Simulation summary

Within Boltzmann equation in the hybrid HSE06, with Zn's mass set to 24.3, rhombohedral ordered Mg₀.₅Zn₀.₅O in R3̄m, #166 (temperature: 300, mass of: Zn, mass: 24.3) is found to have a mean lattice thermal conductivity at 300 K by the Boltzmann equation in HSE06, with one element's mass changed of 20.50 W/(m K), a lattice thermal conductivity in its best direction at 300 K by the Boltzmann equation in HSE06, with one element's mass changed of 21.11 W/(m K), a lattice thermal conductivity in its worst direction at 300 K by the Boltzmann equation in HSE06, with one element's mass changed of 19.28 W/(m K), a ratio of the best direction's lattice thermal conductivity to the worst's at 300 K by the Boltzmann equation in HSE06, with one element's mass changed of 1.09, a mean lattice thermal conductivity with one isotope of each element at 300 K by the Boltzmann equation in HSE06, with one element's mass changed of 21.28 W/(m K) and a mean width of the phonons, as a share of their frequency, at 300 K by the Boltzmann equation in HSE06, with one element's mass changed of 1.85 %.
zinc-blende GeSi in F-43m (temperature: 300, mass of: Si, mass: 72.6) was studied in Boltzmann equation in the hybrid HSE06, with Si's mass set to 72.6, where its mean lattice thermal conductivity at 300 K by the Boltzmann equation in HSE06, with one element's mass changed equals 82.67 W/(m K), its lattice thermal conductivity in its best direction at 300 K by the Boltzmann equation in HSE06, with one element's mass changed equals 82.67 W/(m K), its lattice thermal conductivity in its worst direction at 300 K by the Boltzmann equation in HSE06, with one element's mass changed equals 82.67 W/(m K), its ratio of the best direction's lattice thermal conductivity to the worst's at 300 K by the Boltzmann equation in HSE06, with one element's mass changed equals 1.00, its mean lattice thermal conductivity with one isotope of each element at 300 K by the Boltzmann equation in HSE06, with one element's mass changed equals 91.63 W/(m K) and its mean width of the phonons, as a share of their frequency, at 300 K by the Boltzmann equation in HSE06, with one element's mass changed equals 0.34 %.
Ag2RhIrS4 in P-3m1 (temperature: 300, mass of: Rh, mass: 27.0) was studied in Boltzmann equation in the hybrid HSE06, with Rh's mass set to 27, where its mean lattice thermal conductivity at 300 K by the Boltzmann equation in HSE06, with one element's mass changed equals 25.29 W/(m K), its lattice thermal conductivity in its best direction at 300 K by the Boltzmann equation in HSE06, with one element's mass changed equals 29.83 W/(m K), its lattice thermal conductivity in its worst direction at 300 K by the Boltzmann equation in HSE06, with one element's mass changed equals 16.20 W/(m K), its ratio of the best direction's lattice thermal conductivity to the worst's at 300 K by the Boltzmann equation in HSE06, with one element's mass changed equals 1.84, its mean lattice thermal conductivity with one isotope of each element at 300 K by the Boltzmann equation in HSE06, with one element's mass changed equals 25.75 W/(m K) and its mean width of the phonons, as a share of their frequency, at 300 K by the Boltzmann equation in HSE06, with one element's mass changed equals 1.26 %.
Within Boltzmann equation in the hybrid HSE06, with Ca's mass set to 209, orthorhombic Pt₂CuCaO₆ in Cmmm, #65 (temperature: 300, mass of: Ca, mass: 209.0) (remark: without scattering by spins) is found to have a mean lattice thermal conductivity at 300 K by the Boltzmann equation in HSE06, with one element's mass changed of 36.05 W/(m K), a lattice thermal conductivity in its best direction at 300 K by the Boltzmann equation in HSE06, with one element's mass changed of 55.91 W/(m K), a lattice thermal conductivity in its worst direction at 300 K by the Boltzmann equation in HSE06, with one element's mass changed of 23.63 W/(m K), a ratio of the best direction's lattice thermal conductivity to the worst's at 300 K by the Boltzmann equation in HSE06, with one element's mass changed of 2.37, a mean lattice thermal conductivity with one isotope of each element at 300 K by the Boltzmann equation in HSE06, with one element's mass changed of 37.59 W/(m K) and a lattice thermal conductivity along a at 300 K by the Boltzmann equation in HSE06, with one element's mass changed of 28.59 W/(m K).
Within Boltzmann equation in the hybrid HSE06, with Zn's mass set to 184, tetragonal MnZnSe₂ in I4̄2d, #122 (temperature: 300, mass of: Zn, mass: 184.0) (remark: without scattering by spins) is found to have a mean lattice thermal conductivity at 300 K by the Boltzmann equation in HSE06, with one element's mass changed of 7.65 W/(m K), a lattice thermal conductivity in its best direction at 300 K by the Boltzmann equation in HSE06, with one element's mass changed of 7.80 W/(m K), a lattice thermal conductivity in its worst direction at 300 K by the Boltzmann equation in HSE06, with one element's mass changed of 7.58 W/(m K), a ratio of the best direction's lattice thermal conductivity to the worst's at 300 K by the Boltzmann equation in HSE06, with one element's mass changed of 1.03, a mean lattice thermal conductivity with one isotope of each element at 300 K by the Boltzmann equation in HSE06, with one element's mass changed of 7.82 W/(m K) and a lattice thermal conductivity along a at 300 K by the Boltzmann equation in HSE06, with one element's mass changed of 7.58 W/(m K).
cubic TaAlSrBaO₆ in F4̄3m, #216 (temperature: 300, mass of: Ba, mass: 87.6) was studied in Boltzmann equation in the hybrid HSE06, with Ba's mass set to 87.6, where its mean lattice thermal conductivity at 300 K by the Boltzmann equation in HSE06, with one element's mass changed equals 6.38 W/(m K), its lattice thermal conductivity in its best direction at 300 K by the Boltzmann equation in HSE06, with one element's mass changed equals 6.38 W/(m K), its lattice thermal conductivity in its worst direction at 300 K by the Boltzmann equation in HSE06, with one element's mass changed equals 6.38 W/(m K), its ratio of the best direction's lattice thermal conductivity to the worst's at 300 K by the Boltzmann equation in HSE06, with one element's mass changed equals 1.00, its mean lattice thermal conductivity with one isotope of each element at 300 K by the Boltzmann equation in HSE06, with one element's mass changed equals 6.39 W/(m K) and its mean width of the phonons, as a share of their frequency, at 300 K by the Boltzmann equation in HSE06, with one element's mass changed equals 1.78 %.
spinel Sc₂ZnS₄ (temperature: 300, mass of: Zn, mass: 24.3) was studied in Boltzmann equation in the hybrid HSE06, with Zn's mass set to 24.3, where its mean lattice thermal conductivity at 300 K by the Boltzmann equation in HSE06, with one element's mass changed equals 10.43 W/(m K), its lattice thermal conductivity in its best direction at 300 K by the Boltzmann equation in HSE06, with one element's mass changed equals 10.43 W/(m K), its lattice thermal conductivity in its worst direction at 300 K by the Boltzmann equation in HSE06, with one element's mass changed equals 10.43 W/(m K), its ratio of the best direction's lattice thermal conductivity to the worst's at 300 K by the Boltzmann equation in HSE06, with one element's mass changed equals 1.00, its mean lattice thermal conductivity with one isotope of each element at 300 K by the Boltzmann equation in HSE06, with one element's mass changed equals 10.52 W/(m K) and its mean width of the phonons, as a share of their frequency, at 300 K by the Boltzmann equation in HSE06, with one element's mass changed equals 1.15 %.
orthorhombic ZnGe₈S in Imm2, #44 (temperature: 300, mass of: S, mass: 72.6) was studied in Boltzmann equation in the hybrid HSE06, with S's mass set to 72.6, where its mean lattice thermal conductivity at 300 K by the Boltzmann equation in HSE06, with one element's mass changed equals 15.38 W/(m K), its mean lattice thermal conductivity with one isotope of each element at 300 K by the Boltzmann equation in HSE06, with one element's mass changed equals 16.44 W/(m K), its mean width of the phonons, as a share of their frequency, at 300 K by the Boltzmann equation in HSE06, with one element's mass changed equals 0.69 %, its share of the lattice thermal conductivity that is tunnelling between modes at 300 K by the Boltzmann equation in HSE06, with one element's mass changed equals 3.73 %, its share of the heat-carrying phonons' scattering that is by four-phonon collisions at 300 K by the Boltzmann equation in HSE06, with one element's mass changed equals 8.5 % and its free path beyond which half of the heat is carried at 300 K by the Boltzmann equation in HSE06, with one element's mass changed equals 122.5 nm.
delafossite AlCuO₂ in R3̄m, #166 (temperature: 300, mass of: Al, mass: 70.0) was studied in Boltzmann equation in the hybrid HSE06, with Al's mass set to 70, where its mean lattice thermal conductivity at 300 K by the Boltzmann equation in HSE06, with one element's mass changed equals 47.32 W/(m K), its lattice thermal conductivity in its best direction at 300 K by the Boltzmann equation in HSE06, with one element's mass changed equals 63.70 W/(m K), its lattice thermal conductivity in its worst direction at 300 K by the Boltzmann equation in HSE06, with one element's mass changed equals 39.12 W/(m K), its ratio of the best direction's lattice thermal conductivity to the worst's at 300 K by the Boltzmann equation in HSE06, with one element's mass changed equals 1.63, its mean lattice thermal conductivity with one isotope of each element at 300 K by the Boltzmann equation in HSE06, with one element's mass changed equals 48.00 W/(m K) and its mean width of the phonons, as a share of their frequency, at 300 K by the Boltzmann equation in HSE06, with one element's mass changed equals 1.12 %.
Within Boltzmann equation in the hybrid HSE06, with Zn's mass set to 28, rhombohedral ZnSi₈S in R3m, #160 (temperature: 300, mass of: Zn, mass: 28.0) is found to have a mean lattice thermal conductivity at 300 K by the Boltzmann equation in HSE06, with one element's mass changed of 31.33 W/(m K), a lattice thermal conductivity in its best direction at 300 K by the Boltzmann equation in HSE06, with one element's mass changed of 37.21 W/(m K), a lattice thermal conductivity in its worst direction at 300 K by the Boltzmann equation in HSE06, with one element's mass changed of 19.57 W/(m K), a ratio of the best direction's lattice thermal conductivity to the worst's at 300 K by the Boltzmann equation in HSE06, with one element's mass changed of 1.90, a mean lattice thermal conductivity with one isotope of each element at 300 K by the Boltzmann equation in HSE06, with one element's mass changed of 32.52 W/(m K) and a mean width of the phonons, as a share of their frequency, at 300 K by the Boltzmann equation in HSE06, with one element's mass changed of 0.66 %.
Within Boltzmann equation in the hybrid HSE06, with Ge's mass set to 28.1, tetragonal MgGeN₂ in I4̄2d, #122 (temperature: 300, mass of: Ge, mass: 28.1) is found to have a mean lattice thermal conductivity at 300 K by the Boltzmann equation in HSE06, with one element's mass changed of 85.00 W/(m K), a lattice thermal conductivity in its best direction at 300 K by the Boltzmann equation in HSE06, with one element's mass changed of 86.83 W/(m K), a lattice thermal conductivity in its worst direction at 300 K by the Boltzmann equation in HSE06, with one element's mass changed of 84.09 W/(m K), a ratio of the best direction's lattice thermal conductivity to the worst's at 300 K by the Boltzmann equation in HSE06, with one element's mass changed of 1.03, a mean lattice thermal conductivity with one isotope of each element at 300 K by the Boltzmann equation in HSE06, with one element's mass changed of 93.54 W/(m K) and a mean width of the phonons, as a share of their frequency, at 300 K by the Boltzmann equation in HSE06, with one element's mass changed of 0.30 %.
tetragonal RhSbO₄ in I4₁md, #109 (temperature: 300, mass of: Rh, mass: 45.3) was studied in Boltzmann equation in the hybrid HSE06, with Rh's mass set to 45.3, where its mean lattice thermal conductivity at 300 K by the Boltzmann equation in HSE06, with one element's mass changed equals 36.27 W/(m K), its lattice thermal conductivity in its best direction at 300 K by the Boltzmann equation in HSE06, with one element's mass changed equals 44.18 W/(m K), its lattice thermal conductivity in its worst direction at 300 K by the Boltzmann equation in HSE06, with one element's mass changed equals 32.32 W/(m K), its ratio of the best direction's lattice thermal conductivity to the worst's at 300 K by the Boltzmann equation in HSE06, with one element's mass changed equals 1.37, its mean lattice thermal conductivity with one isotope of each element at 300 K by the Boltzmann equation in HSE06, with one element's mass changed equals 36.60 W/(m K) and its mean width of the phonons, as a share of their frequency, at 300 K by the Boltzmann equation in HSE06, with one element's mass changed equals 0.56 %.
behierite (TaBO₄) (temperature: 300, mass of: Ta, mass: 92.9) was studied in Boltzmann equation in the hybrid HSE06, with Ta's mass set to 92.9, where its mean lattice thermal conductivity at 300 K by the Boltzmann equation in HSE06, with one element's mass changed equals 49.82 W/(m K), its lattice thermal conductivity in its best direction at 300 K by the Boltzmann equation in HSE06, with one element's mass changed equals 59.30 W/(m K), its lattice thermal conductivity in its worst direction at 300 K by the Boltzmann equation in HSE06, with one element's mass changed equals 45.08 W/(m K), its ratio of the best direction's lattice thermal conductivity to the worst's at 300 K by the Boltzmann equation in HSE06, with one element's mass changed equals 1.32, its mean lattice thermal conductivity with one isotope of each element at 300 K by the Boltzmann equation in HSE06, with one element's mass changed equals 50.06 W/(m K) and its mean width of the phonons, as a share of their frequency, at 300 K by the Boltzmann equation in HSE06, with one element's mass changed equals 0.57 %.
cubic ordered BeSe₀.₂₅S₀.₇₅ in P4̄3m, #215 (temperature: 300, mass of: Se, mass: 32.1) was studied in Boltzmann equation in the hybrid HSE06, with Se's mass set to 32.1, where its mean lattice thermal conductivity at 300 K by the Boltzmann equation in HSE06, with one element's mass changed equals 128.34 W/(m K), its lattice thermal conductivity in its best direction at 300 K by the Boltzmann equation in HSE06, with one element's mass changed equals 128.34 W/(m K), its lattice thermal conductivity in its worst direction at 300 K by the Boltzmann equation in HSE06, with one element's mass changed equals 128.34 W/(m K), its ratio of the best direction's lattice thermal conductivity to the worst's at 300 K by the Boltzmann equation in HSE06, with one element's mass changed equals 1.00, its mean lattice thermal conductivity with one isotope of each element at 300 K by the Boltzmann equation in HSE06, with one element's mass changed equals 141.55 W/(m K) and its mean width of the phonons, as a share of their frequency, at 300 K by the Boltzmann equation in HSE06, with one element's mass changed equals 0.32 %.
cubic VAlSr₂O₆ in Fm3̄m, #225 (temperature: 300, grain: 20, mass of: Sr, mass: 40.0) was studied in Boltzmann equation in the hybrid HSE06, with Sr's mass set to 40, where its mean lattice thermal conductivity at 300 K by the Boltzmann equation in HSE06, with one element's mass changed equals 8.15 W/(m K), its lattice thermal conductivity in its best direction at 300 K by the Boltzmann equation in HSE06, with one element's mass changed equals 8.15 W/(m K), its lattice thermal conductivity in its worst direction at 300 K by the Boltzmann equation in HSE06, with one element's mass changed equals 8.15 W/(m K), its ratio of the best direction's lattice thermal conductivity to the worst's at 300 K by the Boltzmann equation in HSE06, with one element's mass changed equals 1.00, its mean lattice thermal conductivity with one isotope of each element at 300 K by the Boltzmann equation in HSE06, with one element's mass changed equals 8.17 W/(m K) and its mean width of the phonons, as a share of their frequency, at 300 K by the Boltzmann equation in HSE06, with one element's mass changed equals 2.97 %.
schiavinatoite (NbBO₄) (temperature: 300, mass of: B, mass: 28.1) was studied in Boltzmann equation in the hybrid HSE06, with B's mass set to 28.1, where its mean lattice thermal conductivity at 300 K by the Boltzmann equation in HSE06, with one element's mass changed equals 38.66 W/(m K), its lattice thermal conductivity in its best direction at 300 K by the Boltzmann equation in HSE06, with one element's mass changed equals 48.10 W/(m K), its lattice thermal conductivity in its worst direction at 300 K by the Boltzmann equation in HSE06, with one element's mass changed equals 33.95 W/(m K), its ratio of the best direction's lattice thermal conductivity to the worst's at 300 K by the Boltzmann equation in HSE06, with one element's mass changed equals 1.42, its mean lattice thermal conductivity with one isotope of each element at 300 K by the Boltzmann equation in HSE06, with one element's mass changed equals 39.10 W/(m K) and its mean width of the phonons, as a share of their frequency, at 300 K by the Boltzmann equation in HSE06, with one element's mass changed equals 0.63 %.